According to r2SCAN+rVV10, NiPtTe₂ [R3m] has a density of 9.89 g/cc, a crystal binding energy relative to isolated atoms of 4.25 eV per atom and a Fermi-level density of states of 0.475 per eV per atom.

At the GGA-PBEsol level, Li₂Mo₃Ir₁₅ [Cmmm] shows a density of 19.03 g/cc and a Fermi-level density of states of 0.66 per eV per atom.

According to vdW-DF3-opt2, zinc phosphorus triselenide (Zn₂P₂Se₆) [C2/m] has an E_f of -0.27 eV per atom.

At the r2SCAN, from the elastic constants level, Rb2Pd3Te4 [Fddd] shows a polycrystalline P-wave velocity VP of 2.22 km/s, a S-wave velocity VS of the polycrystalline aggregate of 1.15 km/s and an elastic Debye temperature of 119 K.